Simulation summary

When the Mg$_{2}$HgS$_{3}$(010) surface [#43] (18.2 Å thick film) is calculated with PET-OMat-S (machine-learned potential), the surface energy is 0.38 J/m2.
When the Ti$_{4}$WCo$_{3}$(110) surface [#123] (4.3 Å thick film) is calculated with HSE06 hybrid DFT (remark: doubtful: it includes the strain energy of another functional's geometry), the surface energy is 2.19 J/m2.
When the (11-20) surface of CoCu3Al6 [P3m1] (8.1 Å film) is calculated with HISS (remark: doubtful: it includes the strain energy of another functional's geometry), the surface energy is 1.48 J/m2.
When the Ge$_{2}$Si$_{7}$C(11$\bar{2}$0) surface [#160] (7.5 Å thick film) is calculated with HSE06 hybrid DFT (remark: doubtful: it includes the strain energy of another functional's geometry), the surface energy is 1.13 J/m2.
We ran optB88-vdW on the Sc$_{3}$Pd$_{2}$In$_{3}$(10$\bar{1}$0) surface [#189] (19.2 Å thick film) (remark: doubtful: it includes the strain energy of another functional's geometry) and found that its surface energy is 1.50 J/m2.
We ran GGA-PBEsol on the Ca$_{2}$Rh(101) surface [#140] (6.9 Å thick film) and found that its surface energy is 0.79 J/m2.
We ran SevenNet-l3i5+D3(BJ) (machine-learned potential) on the Cd$_{3}$Hg$_{2}$STe$_{4}$(010) surface [#1] (4.5 Å thick film) and found that its surface energy is 0.28 J/m2.
When the (100) surface of Ba2PtPd [P21/m] (11.4 Å film) is calculated with MACE-MPA-0 (machine-learned potential), the surface energy is 0.48 J/m2.
We ran HSE06 hybrid DFT on the La$_{2}$Rh$_{3}$Ge(10$\bar{1}$0) surface [#194] (14.6 Å thick film) (remark: doubtful: it includes the strain energy of another functional's geometry) and found that its surface energy is 1.21 J/m2.
When the MgY$_{2}$Sc(110) surface [#99] (9.9 Å thick film) is calculated with GGA-PBEsol, the surface energy is 1.05 J/m2.
When the Ti$_{5}$Au$_{2}$Al(100) surface [#139] (6.0 Å thick film) is calculated with r2SCAN meta-GGA, the surface energy is 1.84 J/m2.
We ran r2SCAN meta-GGA on the (110) surface of CrMnAl2 [P4mm] (4.1 Å film) (remark: doubtful) and found that its surface energy is 1.19 J/m2.
We ran EAM (force field) on the (0001) surface of Co3PtNi3 [P63/m] (8.2 Å film) and found that its surface energy is 2.11 J/m2.
When the (11-20) surface of Pb2CdSnSe4 [R3m] (4.2 Å film) is calculated with GGA-PBEsol, the surface energy is 0.22 J/m2.
When the YScIr(001) surface [#62] (4.3 Å thick film) is calculated with r²SCAN+rVV10 (remark: doubtful: it includes the strain energy of another functional's geometry), the surface energy is 1.07 J/m2.
We ran r²SCAN+SOC on the Ba$_{2}$PtCuZn$_{6}$(10$\bar{1}$0) surface [#166] (7.6 Å thick film) (remark: doubtful: it includes the strain energy of another functional's geometry) and found that its surface energy is 0.86 J/m2.
We ran HSE06 hybrid DFT on the HfCrSi(010) surface [#62] (3.4 Å thick film) (remark: doubtful: it includes the strain energy of another functional's geometry) and found that its surface energy is 2.41 J/m2.
When the Mn$_{3}$Ge(10$\bar{1}$1) surface [#194] (12.0 Å thick film) is calculated with HISS (remark: doubtful: it includes the strain energy of another functional's geometry), the surface energy is 0.90 J/m2.
When the TiVGe(100) surface [#62] (9.9 Å thick film) is calculated with MACE-MPA-0 (machine-learned potential), the surface energy is 2.32 J/m2.
When the (100) surface of CsCaMnCl6 [C2] (6.9 Å film) is calculated with r²SCAN+rVV10 (remark: doubtful: it includes the strain energy of another functional's geometry), the surface energy is 0.20 J/m2.
When the LiCaCoH$_{6}$(110) surface [#216] (7.1 Å thick film) is calculated with DFT-LDA (remark: doubtful: it includes the strain energy of another functional's geometry), the surface energy is 0.72 J/m2.
When the NaCuC$_{2}$(110) surface [#123] (7.9 Å thick film) is calculated with r2SCAN meta-GGA, the surface energy is 0.23 J/m2.
When the Sr$_{2}$CuO$_{2}$ClBr(100) surface [#107] (9.8 Å thick film) is calculated with MACE-MPA-0 (machine-learned potential), the surface energy is 0.85 J/m2.
When the ScVFe$_{2}$(110) surface [#123] (10.3 Å thick film) is calculated with r²SCAN+rVV10 (remark: doubtful: it includes the strain energy of another functional's geometry), the surface energy is 2.56 J/m2.
When the Sr$_{2}$Ta$_{2}$O$_{7}$(110) surface [#12] (16.7 Å thick film) is calculated with MACE-MPA-0 (machine-learned potential), the surface energy is 0.61 J/m2.
We ran r2SCAN meta-GGA on the Pt$_{7}$Ag$_{4}$(001) surface [#12] (6.7 Å thick film) and found that its surface energy is 1.62 J/m2.
We ran HSE06 hybrid DFT on the (100) surface of Ag2SnTe3 [Cmc21] (13.5 Å film) and found that its surface energy is 0.12 J/m2.
When the MgCdS$_{2}$(010) surface [#26] (14.1 Å thick film) is calculated with r2SCAN meta-GGA, the surface energy is 0.46 J/m2.
When the Pd$_{7}$InSb$_{2}$As$_{2}$(100) surface [#12] (8.1 Å thick film) is calculated with r2SCAN meta-GGA, the surface energy is 0.97 J/m2.
We ran vdW-DF3-opt2 on the RhSn$_{4}$(001) surface [#142] (17.4 Å thick film) (remark: doubtful: it includes the strain energy of another functional's geometry) and found that its surface energy is 0.66 J/m2.
We ran PET-MAD-S 1.6 (machine-learned potential) on the In$_{3}$AsS$_{2}$(001) surface [#71] (11.9 Å thick film) and found that its surface energy is 0.50 J/m2.
When the Ti$_{3}$Co$_{5}$Al$_{2}$(110) surface [#123] (8.2 Å thick film) is calculated with r²SCAN+rVV10 (remark: doubtful: it includes the strain energy of another functional's geometry), the surface energy is 2.53 J/m2.